According to GGA-PBEsol, PtCu2Al [P4/mmm] has a V/N of 12.9 Å^3/atom.
At the HSE12s level, ZrNi2Si2 [I4/mmm] ((110) biaxial strain, ε = -0.75%) (remark: without LO-TO splitting) shows a highest-frequency Γ mode without LO–TO splitting of 494 cm⁻¹.
At the r²SCAN level, ZnIn2SnN4 [I-4] (keeping the ZnGa2SnN4 lattice) (remark: without LO-TO splitting) shows a highest-frequency Γ mode without LO–TO splitting of 760 cm⁻¹.
At the TPSSh level, Sc2B3N5 [Imm2] shows a calculated lowest direct band-gap energy E_dir of 0.252 eV.